First-principles data

hexagonal YRu$_3$B$_2$ (P6/mmm), r2SCAN lattice parameters and atomic positions by HSE06 hybrid DFT -> mean Fermi velocity 4.95 ×10⁵ m/s